Computed values

bare GaAs(110), surface As atom (bonded to 3 Ga, and to C of the adsorbate; 0.5 Å below the adsorbate-free surface's top heavy atom) beside intact adsorbed hexafluorobutadiene, coverage 0.74 per nm² | HSE06 ΔSCF on r2SCAN+rVV10 geometries (remark: its lab check passed, but had no case like this; its calibration, in a metal, may not carry over) | core-level As 3d5/2 binding energy (from the vacuum level of the adsorbate-free surface, calibrated to one measured line): 46.52 eV